compound & space group & case & theory & remark & result \\
\hline
CH3C(CH3)N adsorbed on Al/Cu-terminated θ-CuAl2(101) & - & - & rev-vdW-DF2 & this method missed its lab check & formation energy relative to CH$_4$(g), NH$_3$(g) and H$_2$(g) 1.87 eV \\
ruthenium aluminide & Pm$\bar{3}$m & atomic nitrogen adsorbed on the (110) surface, unreconstructed vicinal (5 4 $\bar{1}$) surface, steps along [1$\bar{1}$1], terrace width 10.9 Å, one N per 10.3 Å of step length, N at a mid-terrace site coordinated to 2 terrace Ru & PBEsol & - & perpendicular distance d$_⊥$ above the bulk-terminated terrace 1.07 Å; shorter of the 2 distinct N–Ru nearest-neighbour distances 1.84 Å; distance from nitrogen to the closest ruthenium atom (greater of 2 distinct values) 1.85 Å \\
2H-aluminum nitride & - & Si$_{Al}$–B$_{Al}$, C1-symmetric defect with net charge -1 & r2SCAN & - & minimum Si-N bond distance at the defect site 1.687 Å; mean separation of the defect's boron atom from 3 neighbouring nitrogen atoms 1.674 Å; total spin magnetic moment 0 μ_B \\
hydroxylated α-Al2O3(0001), with 15.3 bridging OH per nm² & - & O atom (in a molecule with no bond to the surface; bonded to H and O; accepting an H bond from O, donating an H bond to O) of intact adsorbed H2O2, coverage 0.73 per nm² & PBEsol ΔSCF on r²SCAN+rVV10 geometries & less sure, as electrons probably drifted into a level that the hole pulls down & O 1s core-level binding energy (CLBE, from the surface's pre-adsorption vacuum level, aligned to one measured peak) 538.19 eV; O 1s CLS relative to the substrate component 3.85 eV \\